formula, system, method, remark, result
methylated amorphous SiO₂ with 2.8 Si-CH₃/nm² and 1.4 OH/nm² (model of SiOCH), "reaction CF3C2H4SH → C3H4F3S* + H* (by S-H scission, opening one of the surface's Si-O bonds), simulation cell cross-section 1.45 nm²", ωB97M-V//r2SCAN+rVV10, r2SCAN+rVV10 missed its lab check on barriers; one patch of a glass that a learned potential made; the slab may have a lower form, activation barrier (from the adsorbed state) 1.61 eV; transition-state energy (relative to the separated reactants) 0.87 eV
Ru(0001) clean surface, "reaction TiCl3* → TiCl2* + Cl* (further dissociation; following TiCl4 → TiCl3* + Cl*; the grafted Ti is bonded to three Ru of the surface), periodic surface cell, 1.01 nm²", rev-vdW-DF2//r2SCAN+rVV10, not checked against measurements; a higher saddle may lie on the way; the saddle covers only a later part of the step, activation barrier (from the start of the path) 0.12 eV; reverse barrier 0.23 eV; overall barrier (largest rise from any state to a later one) 0.12 eV
clean Si(001)-(2×1) surface with one C substituted just below the reaction site, "reaction SiH3CH3(g) → SiH2CH3* + H* (dissociative adsorption) at the two atoms of one dimer (bare Si and bare Si), periodic surface cell, 2.36 nm²", rev-vdW-DF2//r2SCAN+rVV10, r2SCAN+rVV10 missed its lab check on barriers, activation barrier (from the adsorbed state) 0.37 eV; transition-state energy (relative to the separated reactants) -0.19 eV; reverse barrier 2.05 eV
amorphous HfO₂ surface bearing 6.7 OH groups per nm², "reaction C6H6N* + H* → aniline at a full inhibitor layer of aniline (bound by aniline + OH* → C6H6N* + H2O; 4.2 per nm²), simulation cell cross-section 1.19 nm²", HSE06-D3(BJ)//r2SCAN+rVV10, r2SCAN+rVV10 missed its lab check on layers' densities and losses; a higher saddle may lie on the way; an unconfirmed saddle; one patch of a glass that a learned potential made, activation barrier 0.66 eV
non-crystalline SiCN hydrogenated to 21 at.% H (cell formula Si₄₆N₃₂C₂₆H₂₈), "reaction Si-N + HF → Si-F + H-N of one molecule with one Si-N bond, for the bond with the lowest-energy transition state found", r2SCAN+rVV10, "barely checked against measurements; the glass is a bond-switching model; this glass's gap and easiest reactions may be those of defects; probably about 0.2 eV too low, to judge by coupled cluster on molecules", activation barrier (from the molecule's lowest state beside the bond) 0.26 eV
hydroxylated hexagonal La₂O₃(0001) slab with a surface OH concentration of 10.0 nm⁻², "reaction OH* + aniline → NHPh* + H2O, simulation cell cross-section 1.20 nm²", optB88-vdW//r2SCAN+rVV10, "r2SCAN+rVV10 missed its lab check on barriers; includes a rearrangement of the surface; the slab has a lower form; the surface has many forms, and lower ones may exist", activation barrier (from the adsorbed state) 0.40 eV
clean Si(001)-(2×1) apart from the reaction site, "reaction GaCH3* → Ga* + CH3* (decomposition of an adsorbed fragment; the group's CH3 moves to a surface Si atom that is two bonds from its site) bridging the two atoms of one dimer (Si and Si), periodic surface cell, 2.36 nm²", r2SCAN+rVV10, this method missed its lab check on barriers; the surface rearranged as it relaxed, activation barrier (from the start of the path) 0.94 eV; reverse barrier 1.98 eV
a-Si₃N₄ with 4.3 NH₂/nm² and 4.3 NH/nm², "reaction N-H* + MoO2Br2 → N-MoO2Br* + HBr, simulation cell cross-section 1.16 nm²", optB88-vdW//r2SCAN+rVV10, r2SCAN+rVV10 missed its lab check on barriers; its edge-sharing tetrahedra may be unusually reactive; one patch of a glass that a learned potential made; the slab has a lower form, activation barrier (from the adsorbed state) 0.54 eV; transition-state energy (relative to the separated reactants) -0.99 eV
"Cl/Ge(001)-(2×1), Cl-covered everywhere but the reaction site", "reaction Si2H6(g) → Si2H5* + H* (dissociative adsorption) at the two atoms of one dimer (bare Ge and bare Ge), periodic surface cell, 2.56 nm²", r2SCAN+rVV10, this method missed its lab check on barriers, activation barrier (from the adsorbed state) 0.78 eV; transition-state energy (relative to the separated reactants) -0.17 eV; reverse barrier 1.65 eV; overall barrier (largest rise from any state to a later one) 0.78 eV
Si₀.₅Ge₀.₅(100)-(2×1):H (1 H per dimer atom), "reaction PH3 → PH2* + H* (opening one of the surface's Si-Ge bonds), simulation cell cross-section 1.22 nm²", rev-vdW-DF2//r2SCAN+rVV10, r2SCAN+rVV10 missed its lab check on barriers; one random arrangement of the alloy, activation barrier (from the adsorbed state) 1.51 eV; transition-state energy (relative to the separated reactants) 1.29 eV
clean Mo(110) surface, "reaction InCp → In* + C5H5* (InCp = (cyclopentadienyl)indium), simulation cell cross-section 1.12 nm²", rev-vdW-DF2//r2SCAN+rVV10, r2SCAN+rVV10 missed its lab check on barriers; a higher saddle may lie on the way; the adsorbed molecule has a nearly broken bond, activation barrier (from the adsorbed state) 0.05 eV
bare monoclinic ZrO2(-111), "ligand transfer O* + CCl4 → O-CCl3* + Cl*, which hands Cl to a top Zr atom (originally bonded to 6 O), 1.33 nm² cell", HSE06-D3(BJ)//r2SCAN+rVV10, not checked against measurements; the barrier may be largely the molecule's release from another site; the ligand ends on another atom; the saddle may be that of another motion, activation barrier (from the adsorbed state) 1.76 eV; transition-state energy (relative to the separated reactants) 0.88 eV; reverse barrier 4.26 eV; overall barrier (largest rise from any state to a later one) 1.76 eV
α phase of the clean GaAs(001)-c(4×4) surface, "reaction Zn(CH3)2(g) → ZnCH3* + CH3* (dissociative adsorption; ZnCH3 goes to the Ga atom and CH3 to the As atom) at the two atoms of one dimer (bare Ga and bare As), the block's central dimer, A_cell = 1.28 nm²", rev-vdW-DF2//r2SCAN+rVV10, r2SCAN+rVV10 missed its lab check on barriers; a barrierless path may exist; a lower path may exist, activation barrier (from the adsorbed state) 0.60 eV; transition-state energy (relative to the separated reactants) 0.26 eV; reverse barrier (from an intermediate) 1.30 eV; overall barrier (largest rise from any state to a later one) 0.60 eV
clean Al₀.₅Ga₀.₅N (101̄0), "reaction NH3(g) → NH2* + H* (dissociative adsorption; NH2 goes to the Ga atom and H to the N atom) at two bonded surface atoms (bare Ga and bare N), periodic surface cell, 1.27 nm²", rev-vdW-DF2//r2SCAN+rVV10, r2SCAN+rVV10 missed its lab check on barriers; one random arrangement of the alloy; the adsorbed state is at another site, activation barrier (from the adsorbed state) 1.15 eV
β-ZrF₄(100) + 1 ZrF₄ unit, "ligand transfer F* + SiCl2(CH3)2 → Cl* + SiFCl(CH3)2, which hands Cl to the added Zr atom (originally bonded to 6 F), 1.54 nm^2 surface supercell", RPBE//r2SCAN+rVV10, r2SCAN+rVV10 missed its lab check on barriers, "activation barrier (from the adsorbed state) 0.79 eV; transition-state energy (relative to the separated reactants) 0.92 eV; reverse barrier (from the adsorbed products) 0.79 eV; overall barrier (largest rise from any state to a later one, desorption included) 0.92 eV"
clean Pt(111) surface, "reaction RuCpEt(CO)2 → Ru(C5H5)Et(CO)* + CO* (RuCpEt(CO)2 = dicarbonyl(cyclopentadienyl)(ethyl)ruthenium), simulation cell cross-section 1.07 nm²", optB88-vdW//r2SCAN+rVV10, r2SCAN+rVV10 missed its lab check on barriers; its electronic state is in doubt, activation barrier (from the adsorbed state) 0.40 eV; transition-state energy (relative to the separated reactants) -1.78 eV
"OH-covered Cu₂O(100) (5.6 bridging OH per nm²), a model for native Cu oxide", "reaction O-H* + MoO2Br2 → O-MoOBr2(OH)*, simulation cell cross-section 1.43 nm²", r2SCAN+rVV10, this method missed its lab check on barriers; an electron probably moves on adsorption, activation barrier (from the adsorbed state) 1.17 eV
Al(111) with 3.6 F per nm² on its terrace, "etch step *AlF2 + *F → AlF3(g) (the Al is an adatom, and takes F from the terrace), 1.10 nm² cell", rev-vdW-DF2//r2SCAN+rVV10, not checked against measurements; a higher saddle may lie on the way, "activation barrier -0.05 eV; reverse barrier (from the adsorbed products) 0.40 eV; overall barrier (largest rise from any state to a later one, desorption included) 1.04 eV"
amorphous-phase HfSiO₄, "reaction Si-O + H2 → Si-H + H-O of one molecule with one Si-O bond, for the bond with the lowest-energy transition state found", r2SCAN on r2SCAN+rVV10 geometries, "barely checked against measurements; a learned potential made the glass; probably about 0.2 eV too low, to judge by coupled cluster on molecules; the search is unsure in glasses with a metal; the attacked bond doesn't fully break", activation barrier (from the molecule's lowest state beside the bond) 1.28 eV
amorphous Al₂O₃ surface bearing 7.2 OH groups per nm², "reaction O-H* + Ru(cymene)(chd) → O-Ru(chd)(cymene·H)* (Ru(cymene)(chd) = (1,3-cyclohexadiene)(p-cymene)ruthenium), simulation cell cross-section 1.11 nm²", rev-vdW-DF2//r2SCAN+rVV10, "r2SCAN+rVV10 missed its lab check on barriers; a lower path may exist; an approximate top, which may be no true saddle; crowded by its periodic images; includes a surface proton's move; one patch of a glass that a learned potential made; the slab has a lower form", activation barrier (from the adsorbed state) 2.00 eV
SiO₂ glass with six Si atoms per OH group (represented by Si₃₆O₇₅H₆), "reaction Si-O + HF → Si-F + H-O of one molecule with one Si-O bond, for one 1.64 Å Si–O bond chosen for its low-energy transition state, attacked Si coordinated by 4 O, leaving O by 2 Si, Si–O–Si angle 120°", r2SCAN+rVV10, "barely checked against measurements; the glass is a bond-switching model; probably about 0.2 eV too low, to judge by coupled cluster on molecules", activation barrier (from the molecule's lowest state beside the bond) 1.02 eV
clean Si(001)-(2×1) surface with one As substituted just below the reaction site, "reaction GeH4(g) → GeH3* + H* (dissociative adsorption) at the two atoms of one dimer (bare Si and bare Si), periodic surface cell, 2.36 nm²", HSE06-D3(BJ)//r2SCAN+rVV10, r2SCAN+rVV10 missed its lab check on barriers; its electronic state is in doubt, activation barrier (from the adsorbed state) 0.48 eV; transition-state energy (relative to the separated reactants) -0.04 eV; reverse barrier 2.19 eV; overall barrier (largest rise from any state to a later one) 0.48 eV
clean W(110) surface, "reaction Mo(NMe2)4 → Mo(NMe2)3* + NMe2* (Mo(NMe2)4 = tetrakis(dimethylamido)molybdenum), simulation cell cross-section 1.13 nm²", RPBE//r2SCAN+rVV10, "r2SCAN+rVV10 missed its lab check on barriers; a higher saddle may lie on the way; a lower, reacted state exists; other bonds change too; the adsorbed molecule has a nearly broken bond", activation barrier (from the adsorbed state) -0.04 eV
bare TiN(100), "reaction Ru(tmm)(CO)3 → Ru(tmm)(CO)2* + CO* (Ru(tmm)(CO)3 = tricarbonyl(trimethylenemethane)ruthenium) at a full inhibitor layer of 1-hexyne (bound by BuCCH → C6H9* + ½ H2; 5.6 per nm²), 1.78 nm² cell", r2SCAN+rVV10, "not checked against measurements; a higher saddle may lie on the way; a spectator ligand has slipped on or left its metal; an unconfirmed saddle; its electronic state is in doubt; the inhibitors move aside, over an unknown barrier", activation barrier (from the adsorbed state) 2.55 eV
(011̄2) facet of InF₃, "ligand transfer F* + BCl3 → Cl* + BFCl2, which hands Cl to a top In atom (originally bonded to 6 F), 1.17 nm^2 surface supercell", r2SCAN+rVV10, this method missed its lab check on barriers; a lower path may exist; the saddle may be that of another motion, "activation barrier (from the adsorbed state) 0.15 eV; transition-state energy (relative to the separated reactants) -0.39 eV; reverse barrier (from an intermediate) 0.87 eV; overall barrier (largest rise from any state to a later one, desorption included) 0.33 eV"
otherwise clean GaN(101̄0) surface, "reaction CH3* + H* → CH4(g) (recombinative desorption) at two bonded surface atoms (Ga-CH3 and N-H), periodic surface cell, 1.32 nm²", r2SCAN+rVV10, this method missed its lab check on barriers, activation barrier 2.39 eV; reverse barrier (from the adsorbed products) 1.00 eV
"hydroxylated (001) surface of anatase TiO₂, bearing 4.7 terminal OH groups per square nanometre", "reaction OH* + EtSH → SEt* + H2O (surface group's replacement), periodic surface cell, 1.28 nm²", ωB97M-V//r2SCAN+rVV10, not checked against measurements; the barrier may be largely the molecule's release from another site, "activation barrier (from the adsorbed state) 0.94 eV; transition-state energy (relative to the separated reactants) 0.29 eV; reverse barrier (from the adsorbed products) 0.31 eV; overall barrier (largest rise from any state to a later one, desorption included) 1.05 eV"
amorphous MoO3 with 4.1 OH per nm² (a model of molybdenum's native oxide), "reaction O-H* + HfI4 → O-HfI3* + HI, 1.46 nm² cell", HSE06-D3(BJ)//r2SCAN+rVV10, r2SCAN+rVV10 missed its lab check on barriers; includes a rearrangement of the surface; one patch of a glass that a learned potential made, activation barrier (from the adsorbed state) 0.51 eV
"hydroxylated wurtzite ZnO(0001), with 5.6 bridging OH per nm²", "reaction O-H* + HfCl4 → O-HfCl3* + HCl, 1.08 nm² cell", rev-vdW-DF2//r2SCAN+rVV10, r2SCAN+rVV10 missed its lab check on barriers; includes a rearrangement of the surface; other bonds change too; the polar slab has an unscreened field, activation barrier (from the adsorbed state) 0.94 eV